Simulation summary

Formula & Space group & Case & measured & Functional & Remark & Result \\
\hline
Pb$_4$GeTeS$_4$ & R-3m & - & - & HSE & - & computed band gap 0.57 eV \\
Pd4AuB & C2/c & - & - & r²SCAN & - & G-modulus 47 GPa; Young's modulus 130 GPa \\
Li$_2$Ca$_3$Zn$_2$P$_4$ & P-3m1 & (0001) surface & - & RPBE & - & H adsorption energy (RPBE) 1.29 eV \\
beta-Mg2P2O7 & C2/m & - & - & r2SCAN+rVV10 & - & bulk modulus B 134 GPa \\
Y8P3S4 & C2/m & (010) surface & - & r²SCAN & on the Y4PS2 side of (010), with the saddle 0.10 eV below the gas & ΔE‡_diss from NH$_3$(g) (r²SCAN) 0.00 eV \\
Sc$_3$Se$_2$S$_2$ & C2/m & - & - & r²SCAN & - & elongation of the crystal's equilibrium form 1.02; flatness of the crystal's equilibrium form 1.191; Wulff area ratio A$_{hkl}$/A$_{total}$ for the dominant form 61 %; average surface energy of the equilibrium crystal shape 0.51 J/m^2; E$_f$ of a 5 nm nanoparticle -1.997 eV per atom; sphericity (Wulff construction) 0.83 \\
ZrN & P6$_3$/mmc & (10-12) surface & ZrN (Fm-3m): work function = 3.9 eV & GGA-PBEsol & - & electron work function 3.67 eV \\
Ir3Si4 & Pnma & (201) surface & - & r²SCAN & - & electron work function 4.56 eV \\
Sc8Se3S4 & C2/m & - & - & r²SCAN & - & total magnetic moment per atom 0.00 μB per atom \\
ErNiGe & Pnma & - & - & r²SCAN & 4f moments left out & total magnetic moment per atom 0.00 μB per atom \\
YTc$_4$P$_2$ & Cmmm & (010) surface & - & RPBE & - & H adsorption energy (RPBE) -0.37 eV; S adsorption energy (RPBE) -1.88 eV; hydrogen adsorption energy minus sulfur adsorption energy calculated with the RPBE functional 1.51 eV \\
CaZn$_7$Ga$_{16}$Ge$_8$N$_{32}$ & I-42m & - & - & r2SCANh & - & total magnetic moment per atom 0.00 μB per atom \\